Simulation summary

With DFT-r2SCAN, we obtain for Cs3ScF6 (Fm-3m) a formation energy from the elements of -3.55 eV/atom.
With DFT-PBEsol, we obtain for PbCd2SeTe2 (P3m1) a formation energy from the elements of -0.33 eV/atom.
Calculations on Li4Zn3 (P6/mmm) with PET-OMAD-S (machine-learned potential) yield a formation energy from the elements of -0.15 eV/atom.
With MS-B86bl, we obtain for HfTaMo2Ge2 (P4mm) a formation energy from the elements of -0.33 eV/atom.